Q: What does r²SCAN give for MgTiPt6 [#123]?
A: The electronic DOS in a window of about ±0.2 eV centered on the Fermi energy is 0.626 states/eV per atom.

Q: What does HSE06 give for Ti5Rh4Al [#123]?
A: The electronic DOS in a window of about ±0.2 eV centered on the Fermi energy is 0.773 states/eV per atom.

Q: What does LDA give for V3CuN [#221] (at the lattice parameters of Co3CuN)?
A: The electronic DOS in a window of about ±0.2 eV centered on the Fermi energy is 0.790 states/eV per atom, the shear modulus (VRH average) is 168.8 GPa, the Hill-averaged Young's modulus is 451.9 GPa, the C11 is 818.1 GPa, the C12 is 292.9 GPa and the C44 is 124.6 GPa.

Q: What does AM05 give for CoPtNiSi3 [Pmm2] (-1.2% uniaxial strain along [100])?
A: The electronic DOS in a window of about ±0.2 eV centered on the Fermi energy is 0.549 states/eV per atom.

Task: estimate the LDA result for Pd6SbTe2 [#107] (pressure: 10 GPa).
Answer: electronic DOS in a window of about ±0.2 eV centered on the Fermi energy 0.589 states/eV per atom

Q: What does r²SCAN give for WC-type ruthenium monoboride (uniaxial strain ∥ [11-20]: +1.6%, transverse dimensions constant)?
A: The electronic DOS in a window of about ±0.2 eV centered on the Fermi energy is 0.275 states/eV per atom, the mean Fermi velocity ⟨vF⟩ is 6.763 10⁵ m/s, the strain energy per atom is 4.227 meV per atom and the stress along the uniaxial loading direction (positive for tension) is 8.353 GPa.

Q: What does r²SCAN+rVV10 give for CrPd3Rh5 [#44] (remark: doubtful)?
A: The electronic DOS in a window of about ±0.2 eV centered on the Fermi energy is 1.090 states/eV per atom, the spin polarization near EF is -8.74 % and the largest atomic spin magnetic moment is 3.024 Bohr magnetons.

Task: estimate the LDA result for In3Se [#44] (at the lattice parameters of In3Te).
Answer: electronic DOS in a window of about ±0.2 eV centered on the Fermi energy 0.324 states/eV per atom and mean Fermi velocity ⟨vF⟩ 8.790 10⁵ m/s

Q: What does optPBE-vdW give for RuGe [#12] (uniaxially strained by -2% along [001])?
A: The electronic DOS in a window of about ±0.2 eV centered on the Fermi energy is 0.674 states/eV per atom.

Q: What does PBEsol give for Nb4Pb3 [I4/mmm]?
A: The electronic DOS in a window of about ±0.2 eV centered on the Fermi energy is 0.645 states/eV per atom.

Q: What does SOGGA give for Hf3Pt [#223]?
A: The electronic DOS in a window of about ±0.2 eV centered on the Fermi energy is 1.091 states/eV per atom.

Q: What does vdW-DF-C09 give for IrCo3 [C2/m]?
A: The electronic DOS in a window of about ±0.2 eV centered on the Fermi energy is 1.582 states/eV per atom, the mean Fermi velocity ⟨vF⟩ is 2.639 10⁵ m/s, the spin polarization near EF is -7.50 % and the largest atomic spin magnetic moment is 1.368 Bohr magnetons.

Q: What does rMS-RPBEl give for AuIn [Pnma] (+1.2% uniaxial strain along [100])?
A: The electronic DOS in a window of about ±0.2 eV centered on the Fermi energy is 0.287 states/eV per atom.

Task: estimate the SCAN result for SrAlO3 [#221] (at the lattice parameters of SrFeO3).
Answer: electronic DOS in a window of about ±0.2 eV centered on the Fermi energy 0.744 states/eV per atom

Task: estimate the SG4 result for Zr2GeC MAX phase.
Answer: electronic DOS in a window of about ±0.2 eV centered on the Fermi energy 0.347 states/eV per atom

Q: What does r²SCAN give for MnGa2Al6 [#189] (uniaxially strained by -2% along [0001])?
A: The electronic DOS in a window of about ±0.2 eV centered on the Fermi energy is 0.273 states/eV per atom, the strain energy per atom is 2.509 meV per atom and the stress along the uniaxial loading direction (positive for tension) is -2.564 GPa.